cubic GaN (110)/SiC (110) [F-43m] heterointerface | r2SCAN+rVV10 | valence offset (film less substrate): -0.79 eV; vs measured: the interface of SiC with GaN: valence band offset = 1.02 eV (in size, on 6H-SiC, type-II)
cubic RbMnF3 (111) with an orthorhombic Ag3Sn (100) overlayer | r2SCAN+rVV10 | shortest distance across: 2.46 Å | interface dipole: -0.49 eV
cubic NiAl (110) with a SiO2 (100) [P41212] overlayer | r2SCAN+rVV10 (remark: an idealized interface; this method failed its lab check) | inverse interface capacitance with relaxed ions: -2.0 m²/F | added equivalent oxide thickness with relaxed ions: -0.7 Å
Bi(0001) on TiO2(101) (anatase structure) | r2SCAN+rVV10 with HSE06 band edges | electron barrier: 0.30 eV
Si (100)/Y3Si5 interface, with segregated Ga | r²SCAN | interface energy: 0.98 J/m²
AlN/Al0.75Ga0.25N, (0001) orientation, at the in-plane lattice constant of AlN | HSE06 with spin–orbit coupling | electron barrier from the first layer into the second: -0.467 eV | theoretical first layer's gap: 5.636 eV | theoretical second layer's gap: 5.042 eV
NiSi on H-terminated diamond(110) | r2SCAN with HSE06 band edges (remark: this method failed its lab check) | electron barrier: 4.92 eV | hole barrier: 0.38 eV
bilayer Al2Si4O11 | r2SCAN+rVV10 | work of separation: 0.237 J/m² | shear stiffness: 24.4 GPa/nm | gap between the layers' outermost nuclei: 2.421 Å
tetragonal Cu2HgGeS4 (110) with a cubic InSb (110) overlayer | r2SCAN+rVV10 | work of separation: 0.61 J/m² | shortest distance across: 2.53 Å | interface dipole: -0.94 eV
Pnma Sr2Si(100) on Fm-3m SnTe(100) | r2SCAN+rVV10 | work of separation: 0.97 J/m² | shortest distance across: 2.66 Å | interface dipole: -1.59 eV
Zr5Si3 on Si(001), with segregated Te | r2SCAN with HSE06 band edges (remark: this method failed its lab check) | electron barrier: 0.31 eV | hole barrier: 0.80 eV
LaSe on 4H-SiC(0001) | r²SCAN | interface energy: 2.06 J/m²
diamond (110)/HfGe interface | r2SCAN with HSE06 band edges (remark: this method failed its lab check) | electron barrier: 4.36 eV | hole barrier: 0.94 eV
a-Hf0.6Si0.4O1.22N0.52 on 4H-SiC | r²SCAN (remark: a learned potential made the glass) | insulator density: 6.649 g/cm³ | insulator's optical permittivity: 3.990
cubic YPt3 (100) contact on cubic ZnS (110) | r2SCAN+rVV10 with HSE06 band edges (remark: this method failed a lab check: a barrier's change between two metals on one substrate) | electron barrier: 1.52 eV | hole barrier: 1.88 eV
amorphous SiO2/largely crystalline HfO2 with a mixed oxide layer of 50% Ba and 50% La at 3.6×10¹⁴ cations/cm² | r²SCAN (remark: a learned potential made the glass; this method failed its lab check) | threshold shift: -0.642 V | added thickness: 1.558 Å | energy per cation from its crystalline oxide: -1.340 eV